Simulation summary

According to DFT (PBEsol), a neutral In vacancy in ScInN2 in R-3m (under +2% of biaxial strain in the (0001) plane ({111} on the underlying cubic axes), 28-atom cell) (remark: doubtful: the moment doesn't fit the electron count, so bands are partly filled on this k-mesh) has a net spin moment of the cell of 0.704 μB and a largest spin moment on one atom of 0.074 μB.
At the PBE+D3(BJ) level, a two-dimensional structure of rhombohedral NiTiCl6 in No. 146 (number of layers: 1) (remark: doubtful) shows a mean electron mass of 7.11 electron masses.